Computed values

When vacancy-ordered double perovskite caesium hafnium chloride is calculated with a fit to the RPA's screening (on r2SCAN's bands), the screening wavenumber is 1.28 Å⁻¹.